First-principles data

LDA gives SbBiSeTe2 (R3m, rhombohedral) an E_form of -0.22 eV atom⁻¹.
PBE+D3(BJ) gives CuSbSe2 (copper antimony diselenide) (P4mm, tetragonal) a lattice parameter a of 4.897 Å, a c-axis length of 3.756 Å, a mass density of 6.326 g/cm3, a mean NN distance of 2.543 Å and a smallest separation between any copper atom and another atom of 2.459 Å.
HSEsol predicts that SrHfSb2Se2 (P4mm, tetragonal) (lattice fixed to that of SrHfSb2Te2) has a computed bandgap energy of 0.00 eV.
LDA gives NbMoRuCo (Pmmm, orthorhombic) (+1.2% (001) biaxial strain) a computed bandgap energy of 0.00 eV.
GGA-PBE predicts that InAlN2 (P3m1, trigonal) (+2% (0001) biaxial strain, out-of-plane dimension fixed) has an E_strain of 10.91 meV/atom and a mean in-plane stress σ∥ (positive = tensile) of 6.398 GPa.
PBE+U gives Rb2Fe2O3 (Pnma, orthorhombic) a max. atomic spin moment ms of 3.640 μ_B.
GGA-PBE gives Fe6CoPt (P4/mmm, tetragonal) (+0.5% (001) biaxial strain) a D(E) averaged from about 0.2 eV below to about 0.2 eV above EF of 0.609 states/eV per atom, a spin polarization around the Fermi energy of -36.47 % and a max. atomic spin moment ms of 2.752 μ_B.
MACE-MPA-0 (machine-learned potential) predicts that MoCrSi2 (P21, monoclinic) (-2.4% (001) biaxial strain, out-of-plane dimension fixed) has an E_strain of 23.06 meV/atom and a mean in-plane stress σ∥ (positive = tensile) of -11.60 GPa.
GGA-PBEsol gives D03 Fe3Ga (moments aligned ferromagnetically) an E_form of -0.11 eV atom⁻¹.
SCAN predicts that RuPt2Ni (P4/mmm, tetragonal) (uniaxial [110] strain of -3.6%) (remark: doubtful) has a Fermi velocity averaged over the Fermi surface of 3.137 10⁵ m/s.
MACE-MPA-0 (machine-learned potential) gives RuGe (Pm-3m, cubic) (lattice fixed to that of RuSi) a longitudinal acoustic velocity (polycrystalline average) of 7.032 km s⁻¹, a polycrystalline transverse sound velocity of 3.521 km s⁻¹ and a Debye temperature derived from elastic moduli of 505.1 K.
GFN1-xTB (tight binding) predicts that Ga4PAs3 (R3m, rhombohedral) (+0.5% (0001) biaxial strain) has an E_strain of 0.469 meV/atom and a mean in-plane stress σ∥ (positive = tensile) of 0.624 GPa.
MEAM (force field) predicts that B2 CoFe (-3% [110] uniaxial strain, lateral dimensions fixed) has an E_strain of 13.61 meV/atom and a uniaxial stress (+ tensile, − compressive) of -12.89 GPa.
r²SCAN gives GaAl4P5 (Imm2) (-1% uniaxial strain along [010]) a longest center-to-vertex distance in the Ga coordination polyhedron of 2.369 Å.
r²SCAN predicts that SiGe5N8 (Pm, monoclinic) (+0.75% (010) biaxial strain) has an E_strain of 1.870 meV/atom and a mean in-plane stress σ∥ (positive = tensile) of 3.557 GPa.
PET-OMat-S (machine-learned potential) predicts that PdNi3Si2 (P-3m1, trigonal) has a bulk modulus K of 188 GPa.